Computed values

HfZr2Pt2 (P4/mbm) by r²SCAN -> permittivity at 633 nm (ε1) -4.7, permittivity at 633 nm (ε2) 22
Zr6RuIr (I4/mmm) by r²SCAN -> permittivity at 633 nm (ε1) 0.70, permittivity at 633 nm (ε2) 27
ordered Mg0.5Zn0.5Ga2 (Pmmm) by r²SCAN -> permittivity at 633 nm (ε1) -46, permittivity at 633 nm (ε2) 31
LaCr2C2 (I4/mmm) by r²SCAN -> permittivity at 633 nm (ε1) -4.8, permittivity at 633 nm (ε2) 19
BaSr2In4 (Immm) by r²SCAN -> permittivity at 633 nm (ε1) -5.2, permittivity at 633 nm (ε2) 22
Ba2RhSbO6 (Fm-3m) by r²SCAN -> permittivity at 633 nm (ε1) 6.0, permittivity at 633 nm (ε2) 0.31
SrRhIr2Ga4 (R-3m) by r²SCAN -> permittivity at 633 nm (ε1) 2.0, permittivity at 633 nm (ε2) 21
ordered YSe0.5S0.5 (R3m) by r²SCAN -> permittivity at 633 nm (ε1) -9.2, permittivity at 633 nm (ε2) 13